Computed values

Q: What does vdW-DF2 give for InCl$_{3}$ on clean RuAl(110) (coverage 1.00 per nm², reacted: split into InCl (on Ru) and 2 × Cl (on Al and Ru), 2 In-Cl bonds opened) (remark: the same calculation in r2SCAN+rVV10 missed its lab check; counts from the monomer, though the vapour can be largely dimers)?
A: The reaction energy for chemisorption from the gas, with reaction at the surface (negative = exothermic) is -3.22 eV.

Task: estimate the rev-vdW-DF2//r2SCAN+rVV10 result for adsorption system of ClF$_{3}$ on hydroxylated HfO$_{2}$($\bar{1}$11) (monoclinic phase), 2.3 terminal and 2.3 bridging OH nm^-2 (coverage 0.76 per nm², reacted: split into F2Cl (on Hf) and F (on Hf), 1 Cl-F bond opened) (remark: not checked against measurements; other products may be lower).
Answer: reaction energy for chemisorption from the gas, with reaction at the surface (negative = exothermic) -2.77 eV

Q: What does r2SCAN+rVV10 give for HF(ads) on bare monoclinic-phase ZrO$_{2}$($\bar{1}$11) (coverage 0.75 per nm², reacted: split into F (on Zr) and H (on O), 1 F-H bond opened) (remark: not checked against measurements; other products may be lower)?
A: The reaction energy for chemisorption from the gas, with reaction at the surface (negative = exothermic) is -2.10 eV.

Task: estimate the r2SCAN+rVV10 result for ZnEt2 adsorbed on Si0.5Ge0.5(100), with OH on each dimer's Si and H on its Ge, on alternate sides of the row (coverage 0.82 per nm², reacted: split into ZnC2H5 (on Ge and O) and C2H5 (on Si), 1 Zn-C bond opened) (remark: not checked against measurements; one random arrangement of the alloy; other products may be lower).
Answer: reaction energy for chemisorption from the gas, with reaction at the surface (negative = exothermic) -1.40 eV

Task: estimate the ωB97M-V//r2SCAN+rVV10 result for HBr on F-terminated wurtzite ZnO(10$\bar{1}$0), 11.9 F per nm² (coverage 0.75 per nm², reacted: split into Br (on Zn) and H (on O), 1 Br-H bond opened) (remark: not checked against measurements; the surface is metastable, as it has a lower form; other products may be lower).
Answer: reaction energy for chemisorption from the gas, with reaction at the surface (negative = exothermic) -1.46 eV

Task: estimate the rev-vdW-DF2 result for HI on clean Rh(111) (coverage 1.01 per nm², reacted: split into I (on Rh) and H (on Rh), 1 I-H bond opened) (remark: the same calculation in r2SCAN+rVV10 missed its lab check; other products may be lower).
Answer: reaction energy for chemisorption from the gas, with reaction at the surface (negative = exothermic) -2.78 eV

Q: What does rev-vdW-DF2 give for HBr on the clean Ti-terminated TiN(111) surface (coverage 1.08 per nm², reacted: split into Br (on Ti) and H (on Ti), 1 Br-H bond opened) (remark: the same calculation in r2SCAN+rVV10 missed its lab check; other products may be lower)?
A: The reaction energy for chemisorption from the gas, with reaction at the surface (negative = exothermic) is -4.52 eV.

Task: estimate the r2SCAN+rVV10 result for HI adsorption on OH- and H-covered Si(100)-2×1, one OH and one H per dimer, all OH on the same side of the row (coverage 0.85 per nm², reacted: split into I (on Si) and H (on Si), 1 I-H bond opened) (remark: not checked against measurements; other products may be lower).
Answer: reaction energy for chemisorption from the gas, with reaction at the surface (negative = exothermic) -0.60 eV

Task: estimate the r2SCAN+rVV10 result for SiH$_{2}$I$_{2}$ on bare C-type (bixbyite) Y$_{2}$O$_{3}$(111) (coverage 0.52 per nm², reacted: split into SiH2I (on O and Y) and I (on Y), 1 I-Si bond opened) (remark: not checked against measurements; other products may be lower).
Answer: reaction energy for chemisorption from the gas, with reaction at the surface (negative = exothermic) -4.40 eV

Q: What does ωB97M-V//r2SCAN+rVV10 give for atomic Cl adsorbed on amorphous SiO2 with 2.1 OSiMe3 and 2.1 OH per nm² (coverage 0.69 per nm², reacted: on 1 Si, CH3 came loose from the slab, and in the surface 1 Si-C bond opened) (remark: not checked against measurements; one small patch, and a learned potential made the glass; the surface is metastable, as it has a lower form; other products may be lower)?
A: The reaction energy for chemisorption from the gas, with reaction at the surface (negative = exothermic) is -1.10 eV.

Q: What does r2SCAN+rVV10 give for Si$_{2}$H$_{6}$ on amorphous InGaZnO$_{4}$ with 6.9 OH/nm² (coverage 0.86 per nm², reacted: split into SiH4 (unbound) and SiH2 (on O), 1 Si-Si and 1 Si-H bonds opened and 1 Si-H bond formed) (remark: not checked against measurements; electrons probably enter the slab's conduction band, so it's sensitive to the cell and method; one small patch, and a learned potential made the glass; the surface is metastable, as it has a lower form; other products may be lower)?
A: The reaction energy for chemisorption from the gas, with reaction at the surface (negative = exothermic) is -0.97 eV.

Task: estimate the r2SCAN+rVV10 result for AsH3 adsorbed on W(110), with half a layer of O in threefold hollows (2×1) (coverage 0.88 per nm², reacted: split into AsH2 (on W) and H (on W), 1 As-H bond opened) (remark: not checked against measurements; other products may be lower).
Answer: reaction energy for chemisorption from the gas, with reaction at the surface (negative = exothermic) -1.79 eV

Q: What does r2SCAN+rVV10 give for Si$_{2}$H$_{6}$ on clean AlN(10$\bar{1}$0) (coverage 1.08 per nm², reacted: split into Si2H4 (on N) and 2 × H (on Al), 2 Si-H bonds opened) (remark: not checked against measurements; other products may be lower)?
A: The reaction energy for chemisorption from the gas, with reaction at the surface (negative = exothermic) is -4.42 eV.

Q: What does rev-vdW-DF2//r2SCAN+rVV10 give for HCl on an unpassivated rutile GeO$_{2}$(110) surface (coverage 0.93 per nm², reacted: split into Cl (on Ge) and H (on O), 1 Cl-H bond opened) (remark: not checked against measurements; depends on the slab's thickness)?
A: The reaction energy for chemisorption from the gas, with reaction at the surface (negative = exothermic) is -1.59 eV.

Task: estimate the RPBE-D3//r2SCAN+rVV10 result for OH adsorbed on β-Si3N4(0001) with 6.0 OH and 6.0 NH per nm² (coverage 0.67 per nm², reacted: OH2 (with H from the surface, unbound)) (remark: not checked against measurements; the surface is metastable, as it has a lower form; other products may be lower).
Answer: reaction energy for chemisorption from the gas, with reaction at the surface (negative = exothermic) -1.33 eV

Q: What does r2SCAN+rVV10 give for O3 adsorbed on bare Al(111) (coverage 0.91 per nm², reacted: split into 3 × O (on Al), 2 O-O bonds opened) (remark: this method missed its lab check; other products may be lower)?
A: The reaction energy for chemisorption from the gas, with reaction at the surface (negative = exothermic) is -16.36 eV.